First-principles data

formula, symmetry, system, theory, remark, result
alpha-quartz SiO₂, -, "P–C complex (P_Si–C_Si), charge 0, spin 1/2, about C1 symmetry, nucleus: O with 1 C at 1.35 Å and 1 Si at 1.61 Å, 1.35 Å from the atom with the most spin", DD-PBE0 on HSE06 geometries, this charge is never the stable one, isotropic hyperfine parameter a for ¹⁷O -51.5 MHz; anisotropic part b of the ¹⁷O hyperfine interaction (A∥ = a_iso + 2b) -14.9 MHz; ¹⁷O CQ -10.3 MHz; net unpaired spin inside the atomic Voronoi polyhedron 0.083 electrons
dissociative electron capture by Sn(SH) to form Sn + SH⁻ in the gas phase, -, -, ωB97M-V//ωB97X-D3(BJ), not checked against measurements; an atom's spin-orbit lowering may be too small, "Eth (thermochemical, 0 K) 0.70 eV"
the reaction CH2CNH* → CH2CN* + H* on Ni-terminated δ-Ni2Si(100) (axes b < a < c), -, -, RPBE//rev-vdW-DF2, -, activation barrier relative to the adsorbed reactant 1.06 eV; ETS relative to the gas-phase reactant -0.16 eV
reaction IrH(PF3)4(g) → 1/3 Ir2P(s) + 1/3 Ir(s) + 11/3 PF3(g) + HF(g), -, -, r2SCAN+rVV10//rev-vdW-DF2, "this method missed its lab check, putting depositions too far uphill", electronic contribution to the reaction energy 3.01 eV; Gibbs free energy of reaction at 200 °C and 1 bar partial pressure of each gas 0.07 eV; Gibbs free energy of reaction at 300 °C and 1 bar partial pressure of each gas -0.49 eV; Gibbs free energy of reaction at 400 °C and 1 bar partial pressure of each gas -1.05 eV
"H-containing amorphous SiBCN (8 at.% H, simulated as Si₂₈B₂₄N₅₄C₈H₁₀)", -, "reaction Si-C + H2 → Si-H + H-C of one molecule with one Si-C bond, at one 1.9 Å bond picked as typical, with the attacked Si bonded to 3 N and 1 C, and the leaving C to 2 B and 2 Si at angles of 99°, 107° and 119° to the bond", r2SCAN+rVV10, this method missed its lab check on reaction energies; the glass is a bond-switching model; this glass's gap and easiest reactions may be those of defects, "ΔE_rxn (vs. free molecule + empty glass, negative = favourable) 0.66 eV"
low-density a-InGaZnO₄ (ρ = 5.53 g/cm³), -, "O atom (of a hydroxyl; neighbours Zn at 1.98 Å (which has 4 O), In at 2.15 Å (5 O), In at 2.49 Å (6 O); H at 1.020 Å; 1.02 Å from the defect) at interstitial H (charge +1; as a hydroxyl; nearest metals Zn at 2.3 Å, Ga at 2.5 Å, In at 2.6 Å, Zn at 2.8 Å and In at 2.9 Å)", r2SCAN, "not checked against measurements; a learned potential made the glass; without the cell's charged background, about 0.2 eV higher per unit of positive charge; with the core hole its sign may differ", "ΔEB(O 1s, initial state) with respect to the pristine-film O average 0.94 eV; initial-state oxygen 1s core-electron binding energy minus that of the same atom without the defect 1.20 eV"
breaking of the Si–H bond in Si(OH)F₂-H by aqueous HF₂⁻, -, "3 further explicit waters, etchant at 1 mol/L, associative path", ωB97M-V/C-PCM//B3LYP-D4, this method missed its lab check; the change with temperature is unreliable, per-bond log10 TST rate (rate in s⁻¹) for 1 M etchant at T = 80 °C 4.2
MoO2I adsorbed on Mo(110) precovered with 6.2 O per nm², -, 1.12 nm² cell, rev-vdW-DF2, "the layer rearranges into a higher form than its reference, and a lower one may exist", total net Bader charge summed over the adsorbate atoms -1.50 e; adsorption-induced work function shift Δφ -0.13 eV; maximum harmonic vibrational wavenumber of the adsorbate 674 1/cm
cubic Rh, Fm3̄m, Si substitutional, RPBE + defect scattering theory, -, dρ_0/dc (c → 0) 3.40 μΩ cm per at.%
"titanium-doped HfO₂ in the polar Pca2_1 phase, Ti on 12.5% of cation sites", -, "(111) film at +2% biaxial strain, one quasi-random Hf28Ti4O64 cell", r2SCAN+rVV10, not checked against measurements, mean static dielectric constant at fixed strain 32.0; static dielectric constant perpendicular to the film plane at constant strain 31.0; average high-frequency dielectric constant ε∞ 4.94; clamped static relative permittivity along a (long axis) 23.2; static relative permittivity εr along the b axis at constant strain 33.8; clamped static relative permittivity along the polar axis c 39.1
tetragonal HfSiO₄, I4₁/amd, "H–vacancy complex (Hᵢ–V_Hf), charge 0, spin 1/2, about C1 symmetry, nucleus: Hf with 8 O at 1.99 to 2.40 Å, 2.4 Å from the atom with the most spin", PBEsol on HSE06 geometries, this charge is never the stable one, net unpaired spin inside the atomic Voronoi polyhedron -0.007 electrons
electron-induced dipolar dissociation of gaseous ScCl₃(C₂H₄) into Cl⁻ and ScCl₂(C₂H₄)⁺, -, -, r2SCAN-D4//ωB97X-D3(BJ), not checked against measurements, "Eth (thermochemical, 0 K) 8.06 eV"